## amorphous In-Ga-Zn oxide (In:Ga:Zn = 1:1:2), In atom (with a share of the trapped electrons; neighbours O at 2.15, 2.16 and 2.24 Å; nearest metal In at 2.87 Å; 3.95 Å from the defect) at interstitial H (charge -1; as a hydroxyl; nearest metals Zn at 2.5 Å, Zn at 2.6 Å, Ga at 2.9 Å, In at 3.4 Å and Ga at 3.5 Å)
r²SCAN results
remark: not checked against measurements; a learned potential made the glass; metals trap two of the electrons, and in HSE06 such forms are almost never as stable as charge +1; without the cell's charged background, about 0.2 eV higher per unit of positive charge; with the core hole its sign may differ
initial-state ΔBE(In 1s) vs. the In mean in the defect-free film: 0.32 eV
initial-state contribution to the In 1s binding energy shift, referenced to the same atom with no defect present: 0.03 eV

## zinc-blende Si0.5Ge0.5, technetium incorporated on the silicon sublattice, atomically ordered alloy, net magnetization 2 μB/cell (q = +1), 1 μB/cell (q = 0)
r²SCAN results
remark: one charge would lose its carrier to a band; such barriers missed their lab check, and real ones can be far lower
E_b,n (classical, CC diagram, q = +1 before capture): 2.05 eV
E_b,p (classical, CC diagram, q = 0 before capture): 0.10 eV
Marcus activation energy for hole capture by the defect in charge state 0: 0.10 eV

## Mo(CH2CHCCH2) adsorbed on Mo(110)
optB88-vdW//rev-vdW-DF2 results
remark: the same calculation in rev-vdW-DF2 missed its lab check; a bond is so stretched that an adsorbate may be little more than its pieces; some starts fell apart, so it may be short-lived
formation energy referenced to solid Mo and gas-phase CH4 and H2: 3.55 eV

## amorphous SiO2 with 4.1 OH per nm², reaction O-[C3H9Si]* + MoOF4 → O-MoOF3* + [C3H9Si]F at a full inhibitor layer of (dimethylamino)trimethylsilane (bound by SiMe3(NMe2) + H* → SiC3H9* + C2H7N; 2.8 per nm²), 1.45 nm² cell, gas at 10 Pa
transition-state theory on r2SCAN+rVV10 results
remark: not checked against measurements; one patch of a glass that a learned potential made; the separated products may be too high; the slab has a lower form; with estimated vibrations
E_a for desorption of the gaseous product (Arrhenius, 400 °C): 0.84 eV
log10(A_des / s⁻¹) for the gaseous product at 400 °C: 19.0
base-10 logarithm of the product desorption rate constant in s⁻¹ at 400 °C: 12.7

## Si(001)-(2×1) surface terminated with hydrogen except at the reaction site, band of the bend of GeH bonded to three Si (2 modes per cell) at the reacting site before the step I* + H* → HI(g) (at facing atoms of two dimer rows (Si-I and Ge-H)), cell covering 2.4 square nanometres
GGA-PBEsol results
remark: not checked against measurements; rough, from few k-points
IR band intensity per simulation cell (sum over both field directions parallel to the surface): 560 km/mol

## freestanding ZrO2 membrane with (100) faces and 6 cation layers, derived from the polar oIII polymorph (Pca2_1), ε_biaxial = -1.5%, bare slab, polar axis ∥ [001]
HSE06 on r2SCAN+rVV10 geometries results
remark: not checked against measurements
surface energy per unit area (mean of both faces, relative to the equally strained crystal): 1.39 J m-2
total energy referenced to the zero-strain bulk monoclinic phase (space group P21/c): 442.2 meV per cation
energy of the corresponding bulk at the same strain with respect to unstrained monoclinic (P21/c) bulk: 81.8 meV per cation
absolute vacuum-level difference between the two surfaces: 0.00 eV

## Ti-doped β-Ga2O3 (C2/m, 8.33% of Ga sites substituted, 3.2×10²¹ cm⁻³), neutral dopant in a periodic supercell, site coordinated by 6 O, undoped r2SCAN lattice parameters, without SOC
HSE06 on r2SCAN geometries results
remark: this method missed its lab check; other states lie between the host-like edges
calculated ΔE_g on doping (host-like band edges): 0.284 eV

## α-Al2O3 (R-3c), Fe on Al's site, charge +2, spin 3/2, about C3 symmetry, nucleus: O with 3 Al at 1.90 to 2.03 Å and 1 Fe at 1.91 Å, 1.91 Å from the atom with the most spin, mean of 3 alike
DD-PBE0 on HSE06 geometries results
¹⁷O Fermi contact term: -2.78 MHz
anisotropic ¹⁷O hyperfine coupling constant b (A∥ = a + 2b): 5.12 MHz
¹⁷O quadrupole coupling constant: -5.93 MHz
N↑ − N↓ in the atom's Voronoi cell: -0.061 electrons

## Au (Fm-3m), Ni on Au's site at the coherent twin boundary on (111)
r²SCAN results
remark: this method missed its lab check
change in fault energy per 1% of sites, estimated for a dilute random solid solution: 1.2 mJ/m²

## bare Ir(111), surface Ir atom (bonded to 9 Ir, and to O of the adsorbate; 0.1 Å above the adsorbate-free surface's top heavy atom; one of 2 alike) beside intact adsorbed HCHO, coverage 0.98 per nm²
r2SCAN+rVV10 results
remark: at best metastable, as a reacted form is lower
minimum bond distance r_min(Ir–Ir): 2.67 Å
max. Ir-Ir bond distance: 2.78 Å
iridium–oxygen bond distance to the adsorbate: 2.16 Å

## gaseous CuI2, name: copper diiodide
ωB97X-D3(BJ) results
distance from the copper centre to a ligand iodine atom: 2.361 Å
angle I-Cu-I: 180 degrees

## tetragonal NbAl3 intermetallic (I4/mmm), (001) face, outer planes as cut: Al2/AlNb/Al2/AlNb at depths of 0.0/2.2/4.3/6.5 Å, axes: 3.8 × 3.8 × 8.6 Å
r2SCAN+rVV10//rev-vdW-DF2 results
remark: not checked against measurements
work function φ: 4.33 eV

## clean (110) facet of W, HfI4 adsorbed on a full inhibitor layer of 3-hexyne (bound by hexyne → C6H9* + ½ H2; 3.4 per nm²), cell footprint 1.48 nm²
rev-vdW-DF2//r2SCAN+rVV10 results
remark: not checked against measurements
adsorption energy for molecular (undissociated) adsorption, negative if favourable: -0.52 eV

## HCHO(ads) → HCO(ads) + H(ads) on Si-terminated C54-phase TiSi2(111)
rev-vdW-DF2 results
remark: not checked against measurements
surface reaction energy ΔE, each adsorbate in its own cell: 0.25 eV

## tetragonal TiAl3 intermetallic (I4/mmm), nickel incorporated on the aluminum sublattice, lowest of the nonequivalent sites, elemental-reference or zero-vacancy-energy bounds for the rich limits, equilibrium with other compounds disregarded
r²SCAN results
remark: not checked against measurements
solution energy of Ni under Ti-rich conditions, relative to bulk Ni: 0.01 eV
solution energy of Ni under Al-rich conditions, relative to bulk Ni: 0.59 eV

## cubic zinc telluride ZnTe (F-43m), intrinsic stacking fault (ISF) on (111), 3% out-of-plane compression, with work against the resulting constant stress counted in the energy
LDA on r2SCAN geometries results
electron potential-energy step across the fault, towards the cation face: -0.036 eV

## AlMe2Cl adsorbed on a free monolayer of MoS2, with one top S in 16 missing, undissociated, 0.72 molecules/nm²
r2SCAN+rVV10 results
net QTAIM charge of the adsorbate: 0.02 e
VL shift upon adsorption: 0.25 eV

## TiO2 anatase, (001)-oriented film under +0.5% biaxial strain, space group I41/amd, axes of the ideal anatase cell with a ≤ b
DFT-LDA results
remark: the same calculation in r2SCAN+rVV10 missed its lab check; r2SCAN+rVV10 missed a lab check of how strain shifts anatase's soft mode
soft-mode frequency along the a axis: 232 1/cm
ω_soft (E ∥ b): 232 1/cm
soft-mode frequency along the c axis: 350 1/cm
relative contribution of the soft mode to the lattice dielectric constant along a: 0.80
fraction of the b-axis ionic permittivity due to the soft mode: 0.80
relative weight of the soft mode in the phonon part of the permittivity (E ∥ c): 1

## aqueous conversion of [In(C3H4N2)2(H2O)4]³⁺ (octahedral, singlet, ligand bound by 2 ring N, protonated at ring N ×2) to [In(C3H4N2)2(H2O)5]³⁺ (pentagonal bipyramidal, singlet, ligand bound by 2 ring N, protonated at ring N ×2), balanced by liquid water; ligand, in any protonation state: imidazole
ωB97M-V/SMD//B3LYP-D4 with 12 explicit outer waters and a learned potential's vibrations results
remark: not checked against measurements; unsure by about 10 kJ/mol
Gibbs energy change under standard-state conditions at 25 °C: 31.0 kJ mol⁻¹

## second transition state in the aqueous cleavage of the Si-O bond of Si(CH3)(OH)2-OSiH3 (a cluster model of a low-k organosilicate) by H3PO4, 3 further explicit waters, etchant at 1 mol/L, associative path; at this point: Si-O breaks and H transfer
ωB97M-V/SMD//B3LYP-D4 results
Si-O WBO (bond to leaving group): 0.39
charge of the central Si in Knizia's intrinsic atomic orbital scheme: 1.76 e
q_IAO(leaving O): -0.94 e

## Sn at the Cu(111)/TaN(0001) coincidence interface with N-terminated WC-type TaN, solute occupying the most open Cu site, one per 0.66 nm², surface cells matched 4:3, rotated by 30°, TaN strained -0.6% and -0.6%
r²SCAN results
remark: not checked against measurements; an idealized interface, with no sites tried inside the TaN
E_seg vs. substitutional solute in bulk Cu (E_seg < 0: segregation favored): 0.07 eV

## bare, unpassivated (-111) surface of the monoclinic polymorph of HfO2, surface O atom (bonded to N of the adsorbate; 2.2 Å above the adsorbate-free surface's top heavy atom) beside reacted NF3 (split into NO (with O from the slab, with no bond to the surface) and 3 × F (on Hf)), adsorbed at an areal density of 0.76/nm²
r2SCAN ΔSCF on r2SCAN+rVV10 geometries results
remark: its lab check passed, but had no case like this; other products may be lower
initial-state part of BE(O 1s) − BE(substrate O 1s): 6.02 eV

## hexagonal Ru (P63/mmc), [2-1-10] tensile deformation with full transverse and shear relaxation
r²SCAN results
true axial stress σ_t under 1% tensile strain: 4.87 GPa
true axial stress σ_t under 2.5% tensile strain: 11.4 GPa
true axial stress σ_t under 5% tensile strain: 20.4 GPa
true axial stress σ_t under 7.5% tensile strain: 26.5 GPa
true axial stress σ_t under 10% tensile strain: 30.1 GPa
true axial stress σ_t under 12.5% tensile strain: 30.9 GPa

## amorphous In-Ga oxide (In:Ga = 1:5), Ga atom (bonded to 4 O and 1 H; to 5 O without the defect; 1.75 Å from the defect) at an O vacancy holding one H (charge +1; as H on metal; the missing O was bonded to 3 Ga; nearest metals Ga at 1.8 Å, Ga at 1.8 Å, Ga at 2.2 Å, Ga at 3.5 Å and Ga at 3.9 Å)
r²SCAN results
remark: not checked against measurements; a learned potential made the glass; without the cell's charged background, about 0.2 eV higher per unit of positive charge; with the core hole its sign may differ
initial-state ΔBE(Ga 1s) vs. the Ga mean in the defect-free film: 0.43 eV
initial-state contribution to the Ga 1s binding energy shift, referenced to the same atom with no defect present: 0.80 eV

## the gas-phase dissociative electron attachment e⁻ + LaCl2(SMe) → LaCl2 + SMe⁻
CCSD(T)//ωB97X-D3(BJ) results
remark: not checked against measurements
thermodynamic threshold (T = 0 K): 1.93 eV

## hexagonal tantalum nitride TaN (P-6m2), He bound to the N vacancy, He next to 2 N and 4 Ta, including the vacancy's formation, He taken from He gas, removed N referred to the pure element
RPBE on rescaled r2SCAN geometries results
remark: not checked against measurements
solution energy without ZPE correction: 7.92 eV
energy of solution corrected for zero-point vibrations using r2SCAN frequencies: 8.01 eV

## amorphous multicomponent oxide with In, Ga and Zn cations in a mole ratio of 1:4:1, Ga atom (neighbours O at 1.87, 1.88, 1.89, 1.99 and 2.12 Å; nearest metal Zn at 2.88 Å; 2.62 Å from the defect) at interstitial H (charge 0; as H on metal; nearest metals Zn at 2.0 Å, Ga at 2.1 Å, Ga at 2.6 Å, Ga at 2.9 Å and Ga at 3.2 Å)
HSE06 on r2SCAN geometries results
remark: a learned potential made the glass; this method's Ga and In couplings were 30 to 70% too small in two measured radicals; the isotropic part lacks core polarization; this form is never the stable one in HSE06
a_iso for ⁶⁹Ga: -29.6 MHz
principal value of A(⁶⁹Ga) with the smallest magnitude: -29.0 MHz
intermediate-magnitude ⁶⁹Ga A-tensor principal component: -29.2 MHz
largest-magnitude principal component of the gallium-69 hyperfine interaction: -30.5 MHz

## Cu adatom on single-layer 1T-HfS2, unreacted adsorbed state
rev-vdW-DF2 results
remark: the same calculation in r2SCAN+rVV10 missed its lab check
adsorption energy relative to the isolated gas-phase atom (positive = exothermic): 2.59 eV

## surface-bound HI on silicon-terminated tetragonal WSi2(112)
RPBE//rev-vdW-DF2 results
remark: the same calculation in rev-vdW-DF2 missed its lab check; some starts fell apart, so it may be short-lived
E_ad (negative = bound): 0.03 eV

## 4-formula-unit SrTiO3 perovskite supercell with 1 La substituted for Sr and 1 Al for Ti, most stable configuration found, (001)-oriented film pseudomorphic on SrRuO3, P1 symmetry
r2SCAN+rVV10 results
remark: not checked against measurements; for one orientation of the dopants
relative contribution of O orbitals to the VB edge: 0.97
Ti character of the CBM: 0.95

## t-phase HfO2 (space group P42/nmc) with 25 cation% Ge, 0 GPa, Hf24Ge8O64 quasirandom supercell, single configuration
GGA-PBEsol results
remark: not checked against measurements; the tetragonal cell is distorted, and is tetragonal only on average
calculated electronic band gap (counting any defect levels): 3.55 eV

## amorphous In-Ga-Zn oxide (In:Ga:Zn = 1:1:4), O atom (bonded to 1 In and 3 Zn; 3.56 Å from the defect) at interstitial H (charge -1; as a hydroxyl; nearest metals Zn at 2.2 Å, Zn at 2.4 Å, Zn at 2.4 Å, Ga at 2.6 Å and In at 2.9 Å)
r²SCAN results
remark: not checked against measurements; a learned potential made the glass; it may ionize in a larger cell; metals trap two of the electrons, and in HSE06 such forms are almost never as stable as charge +1; without the cell's charged background, about 0.2 eV higher per unit of positive charge; with the core hole its sign may differ
initial-state ΔBE(O 1s) vs. the O mean in the defect-free film: 0.20 eV
initial-state contribution to the O 1s binding energy shift, referenced to the same atom with no defect present: -0.08 eV